Formula & Symmetry & Case & Theory & Volume per atom [Å³ per atom] \\
\hline
tetragonal Ru3Ta8Zn & P4/mmm & 4 GPa & DFT (PBEsol) & 16 \\